First-principles data

With PET-MAD-S 1.6+D3(BJ) (machine-learned potential), we obtain for Ga₇P₂As₃Sb₂ (No. 8) (at 1 GPa) a V/N of 23 Å3/atom.

With BLYP, we obtain for Pd₂InTe (No. 187) a V/N of 23 Å3/atom.

With r²SCAN, we obtain for AsF₃ (No. 225) a density of 5.666 g/cc, a mean nearest-neighbour distance of 2.324 Å, an a-axis length of 5.367 Å and an As-site bond length averaged over the 8 nearest neighbours of 2.324 Å.

With GGA-PBEsol, we obtain for Ti₆Al₂O (No. 225) (remark: without LO-TO splitting) a highest optical phonon frequency at Γ of 502 cm⁻¹.

With vdW-DF-cx, we obtain for Ta₄P₅ (No. 87) an average DOS within approximately ±0.2 eV of the Fermi level of 0.478 states/eV per atom.

With vdW-DF3-opt1, we obtain for Cs3KPd2H4 (Amm2) (remark: doubtful) a directionally averaged hole effective mass (harmonic mean) of 0.977 mₑ.

With BEEF-vdW, we obtain for HfZrO4 (Cmmm) a V/N of 13 Å3/atom.

With vdW-DF2, we obtain for PbTiAs₂O₈ (No. 12) an effective mass of electrons of 1.17 mₑ.

With GGA-PBEsol, we obtain for Al₂SbBi (No. 115) a theoretical Eg^dir of 0.516 eV.

Calculations on Fe₆C₃N₂ (No. 166) with GGA-PBEsol yield a formation energy per atom of 0.1 eV per atom.

Calculations on KSrHfNbO₆ (No. 216) with MACE-MPA-0+D3(BJ) (machine-learned potential) yield a formation energy per atom of -3.1 eV per atom.

With vdW-DF-cx, we obtain for Sn6H16O4P2 (P-1) (remark: doubtful: it includes the strain energy of another functional's geometry) a formation energy per atom of -0.2 eV per atom.